When Ba2Sr3Ga4 (P21/c) is calculated with r2SCAN meta-GGA, the electronic density of states at the Fermi level N(EF) is 0.64 per eV per atom.